First-principles data

Lu2ZrO5 (C2/m, No. 12) by DFT-r2SCAN → shear modulus 67 GPa, Young's modulus 177 GPa
B20 RuGe (P2_13, No. 198), (100) surface plane by DFT-r2SCAN → surface energy 1.77 J/m2
NdBiAl2O6 (R3, No. 146), (02-21) surface plane by r²SCAN+rVV10 → surface energy 1.64 J/m2
SrCuSF (P4/nmm, No. 129) by rev-vdW-DF2 → energy of formation -2.19 eV/atom
AlGe2Sb (I-42d) by Boltzmann equation in r²SCAN+rVV10 → ratio of the best direction's lattice thermal conductivity to the worst's at 300 K by the Boltzmann equation in r2SCAN 1.20, lattice thermal conductivity in its worst direction at 300 K by the Boltzmann equation in r2SCAN 16.75 W/(m K), mean width of the phonons, as a share of their frequency, in r2SCAN with dispersion forces at 300 K 0.4 %, mean lattice thermal conductivity at 300 K by the Boltzmann equation in r2SCAN 18.99 W/(m K)
Fe2Ga2Sb2O9 (Pbam, No. 55) by r²SCAN+U → free path beyond which half of the heat is carried at 300 K by the Boltzmann equation in r2SCAN+U 83.8 nm, share of the heat-carrying phonons' scattering that is by four-phonon collisions at 300 K by the Boltzmann equation in r2SCAN+U 20.8 %
TaRu2 (Pnma, No. 62), (210) surface plane by r²SCAN+rVV10 → surface energy 3.09 J/m2
MgTaN2 (R-3m, No. 166) by r²SCAN, from the Fermi surface → mean plasma frequency 5.66 eV
Er2GaSe (Cmcm, No. 63) by DFT-HSE06 (remark: 4f levels left out) → theoretical band gap 0.00 eV
BeRh2O4 (Pnma), temperature: 300, mass of: Rh, mass: 27.0 by Boltzmann equation in r²SCAN, with Rh's mass set to 27 → mean lattice thermal conductivity at 300 K by the Boltzmann equation in r2SCAN, with one element's mass changed 86.38 W/(m K), lattice thermal conductivity in its best direction at 300 K by the Boltzmann equation in r2SCAN, with one element's mass changed 91.49 W/(m K), lattice thermal conductivity in its worst direction at 300 K by the Boltzmann equation in r2SCAN, with one element's mass changed 80.76 W/(m K), ratio of the best direction's lattice thermal conductivity to the worst's at 300 K by the Boltzmann equation in r2SCAN, with one element's mass changed 1.13, mean lattice thermal conductivity with one isotope of each element at 300 K by the Boltzmann equation in r2SCAN, with one element's mass changed 87.02 W/(m K), mean width of the phonons, as a share of their frequency, at 300 K by the Boltzmann equation in r2SCAN, with one element's mass changed 0.20 %
Ga8BiAs7 (F-43m) by Boltzmann equation in r²SCAN → ratio of the best direction's lattice thermal conductivity to the worst's at 300 K by the Boltzmann equation in r2SCAN 1.00, lattice thermal conductivity in its worst direction at 300 K by the Boltzmann equation in r2SCAN 18.58 W/(m K), mean width of the phonons, as a share of their frequency, at 300 K by the Boltzmann equation in r2SCAN 0.50 %, mean lattice thermal conductivity at 300 K by the Boltzmann equation in r2SCAN 18.58 W/(m K), mean lattice thermal conductivity in r2SCAN at 300 K in grains of 20 nm 3.99 W/(m K)
BaSi6N8 (Imm2) by Boltzmann equation in the hybrid HSE06 → share of the lattice thermal conductivity that is tunnelling between modes at 300 K by the Boltzmann equation in HSE06 1.51 %, mean width of the phonons, as a share of their frequency, at 300 K by the Boltzmann equation in HSE06 0.53 %, mean lattice thermal conductivity in HSE06 at 300 K 21.0 W/(m K)
O3-NaScO2, temperature: 300, bands: hse06, carriers: electrons, doping: 19 by perturbation theory (r²SCAN) → electronic permittivity, as AMSET was given it 3.6
Sn3S4 (C2/m, No. 12), scheme: MBD-FI, parts: layers by HSE06+MBD-FI (on r²SCAN+rVV10's structures) → exfoliation energy in HSE06+MBD-FI 24.6 meV/Å²
Gd3AlO6 (Cmc2_1, No. 36) by r²SCAN, with HSE06's ε∞ → static permittivity 14.3
BaLaO (P4/nmm, No. 129), (001) surface plane by r²SCAN+rVV10 → surface energy 0.47 J/m2